Calculated properties

When ordered Si₀.₅Sn₀.₅ [#8] ((100) biaxial strain, ε = -1%) is calculated with PET-OMAD-S (machine-learned potential), the volume is 26.3 Å³ per atom.
When Ce3ZrO8 [C2/m] (at 20 GPa) is calculated with DFT (PBEsol), the lattice constant a is 12.09 Å, the lattice constant b is 3.670 Å, the lattice constant c is 6.338 Å, the density is 7.667 g/cm³, the mean distance to the nearest neighbour is 2.198 Å and the shortest distance from Zr to its first shell of neighbours is 2.154 Å.
When In₆AlPAs₆ [#8] ((010) biaxial strain, ε = -1%) is calculated with DFT (r2SCAN), the energy relative to the unstrained cell is 2.094 meV/atom and the mean in-plane stress, positive in tension is -1.232 GPa.
When LaY₂AlO₆ [#8] is calculated with DFT (PBE) (remark: doubtful), the mean electron effective mass is 1.53 electron masses.
We ran PET-MAD-S 1.6 (machine-learned potential) on La₂NCl₃ [#72] ((001) biaxial strain, ε = +1%) and found that its energy relative to the unstrained cell is 1.366 meV/atom and its mean in-plane stress, positive in tension is 0.874 GPa.
When Ti₂P₄Te [#187] is calculated with DFT (PBEsol), the volume is 23.9 Å³ per atom.
We ran DFT (PBE) on beta-Si3N4 [P63/m] (+1.6% uniaxial strain along [0001]) and found that its energy relative to the unstrained cell is 3.997 meV/atom and its uniaxial stress, positive in tension is 7.482 GPa.
When A-type Y₂O₃ [#164] is calculated with DFT (PBEsol), the lattice constant a is 3.637 Å, the lattice constant c is 5.783 Å, the density is 5.660 g/cm³, the mean distance to the nearest neighbour is 2.257 Å, the shortest distance from Y to its first shell of neighbours is 2.185 Å and the longest distance from Y to its first shell of neighbours is 2.545 Å. In the lab, Y2O3 (cubic, Mn2O3 type, Ia-3) shows a density of 5.01 g/cm³ (X-ray cell dimensions).
We ran DFT (PBE) on Al₂TaPO₈ [#3] and found that its mean electron effective mass is 1.02 electron masses.
When NaAgCl₂ [#123] is calculated with DFT (PBEsol), the theoretical smallest direct gap is 3.281 eV.
When ordered W₀.₅Mo₀.₅SeTe [#187] (+2.4% biaxial strain in (0001), no Poisson relaxation) is calculated with HSE06@PBE (remark: doubtful: the step to a band edge, which was taken from another method's bands, may not hold here), the theoretical smallest direct gap is 0.781 eV.
When LaSc₃O₆ [#156] is calculated with hybrid DFT (HSE06), the theoretical band gap is 4.93 eV.
We ran rev-vdW-DF2 on Cu₂SBr₂ [#47] and found that its formation energy is -0.31 eV per atom.
When a two-dimensional crystal of HgGeS₂ is calculated with hybrid DFT (HSE06), the theoretical smallest direct gap is 0.877 eV.
When ordered Ge₀.₂₅Si₀.₇₅ [#143] is calculated with DFT (LDA), the theoretical band gap is 0.32 eV.
We ran hybrid DFT (HSE06) on a two-dimensional crystal of GeSc₂Se₄ (biaxial in-plane strain ε = +0.75%) (remark: doubtful) and found that its ionization potential is 5.16 eV.